Calculated properties

[HSE06+D3(BJ)] Ca2HgBr6 (space group C2/m), sheet, 4 layers: ionization energy = 7.9 eV
[rev-vdW-DF2] Sn3S4Se2 (space group C2/m), sheet, 1 layer: ionization energy = 6.3 eV
[rev-vdW-DF2] Al1 H1 Si1 Sr1, (11-20)-oriented film, ~8 Å thick: ionization energy = 4.3 eV
[r²SCAN] Pb2CdSeTe2 (space group C2/m), (110) surface, 8.3 Å film: ionization energy = 5.0 eV
[r²SCAN] YbCoO3 (space group Pnma), (001) surface, 10.0 Å film (remark: 4f levels left out): ionization energy = 5.4 eV
[OFR2] (010)-oriented Bi1 Os1 Se1 surface (space group No. 14), 16.0-Å-thick slab: ionization energy = 4.5 eV
[GGA-PBEsol] (010)-oriented Al4 As4 In1 P1 surface (space group No. 8), 8.1-Å-thick slab: ionization energy = 5.4 eV
[HISS] (110)-oriented Cs2 F6 Na1 Ti1 surface (space group No. 225), 6.2-Å-thick slab (remark: doubtful: this k-mesh is coarse for a metal): ionization energy = 5.2 eV
[HSE] (11-20)-oriented Al5 As2 Sb3 surface (space group No. 160), 4.2-Å-thick slab: ionization energy = 5.8 eV
[r²SCAN] Li3CeBi2 (space group P-3m1), (10-10) surface, 12.1 Å film: ionization energy = 3.9 eV
[r²SCAN] CaMg2PBi (space group P3m1), (11-20) surface, 8.9 Å film: ionization energy = 4.4 eV
[GGA-PBEsol] (010)-oriented Cd1 Cu2 Ge1 S1 Se3 surface (space group No. 8), 16.0-Å-thick slab: ionization energy = 5.2 eV
[DFT-LDA] (100)-oriented Bi2 O2 S1 surface (space group No. 58), 5.7-Å-thick slab: ionization energy = 5.5 eV
[LDA+U] (001)-oriented Ni1 O5 Ti2 surface (space group No. 63), 4.9-Å-thick slab: ionization energy = 5.7 eV
[HSE] (010)-oriented I5 Na4 Tl1 surface (space group No. 71), 9.9-Å-thick slab: ionization energy = 6.1 eV
[r²SCAN+D3(BJ)-ATM] Ga4 S3 Se1 (space group No. 12), atomically thin sheet, 2-layer-thick film: ionization energy = 6.0 eV
[r²SCAN+SOC] (110)-oriented Au1 Cs1 Se3 U1 surface (space group No. 63), 8.0-Å-thick slab: ionization energy = 4.5 eV
[r²SCAN] Bi2 Ge1 S2 Te2 (space group No. 160), atomically thin sheet, 1 monolayer (remark: doubtful): ionization energy = 4.9 eV
[HSE12s] (100)-oriented Cd1 Cl3 F1 Rb2 surface (space group No. 71), 11.1-Å-thick slab: ionization energy = 6.9 eV
[GAM] ZnWO4, (001) film, about 8 Å thick ({101} on the underlying tetragonal axes), with Se for the outermost O: ionization energy = 5.6 eV
[DFT-LDA] Rb2CaZn2Se4 (space group C2/m), (010) surface, 6.2 Å film: ionization energy = 3.7 eV
[GGA-PBEsol] (100)-oriented Cd1 O2 Zn1 surface (space group No. 33), 11.8-Å-thick slab: ionization energy = 5.6 eV
[vdW-DF] PtSe2 (space group R-3m), sheet, 3 layers: ionization energy = 5.4 eV
[HSE06+D3] CdAt2 (space group R-3m), sheet, 4 layers: ionization energy = 6.3 eV
[vdW-DF2] Bi5 S2 Sb1 Te7 (space group No. 8), atomically thin sheet, 2-layer-thick film: ionization energy = 5.5 eV
[vdW-DF-cx] Rb5H3Cl2 (space group C2/m), (010) surface, 6.5 Å film (remark: doubtful: the cells may differ in a second way, such as a distortion that only some of them made, so their differences needn't come from the stated change): ionization energy = 3.0 eV
[HSE] (100)-oriented S2 Sn1 Sr1 surface (space group No. 11), 12.6-Å-thick slab: ionization energy = 5.0 eV
[N12-SX] (110)-oriented Hg1 Se2 Zn1 surface (space group No. 122), 6.3-Å-thick slab: ionization energy = 5.9 eV
[HISS+SOC] cubic Rb3Bi (space group Fm-3m), (110) surface, 6.3 Å film: ionization energy = 2.1 eV
[r²SCAN+D3(BJ)] (100)-oriented Cd4 Hg1 O5 surface (space group No. 12), 14.4-Å-thick slab: ionization energy = 4.7 eV
[r²SCAN] HfZrS2Se2, sheet (remark: doubtful): ionization energy = 6.2 eV
[r²SCAN+rVV10] (100)-oriented Cd1 Hg1 O1 Se1 surface (space group No. 29), 10.0-Å-thick slab: ionization energy = 5.7 eV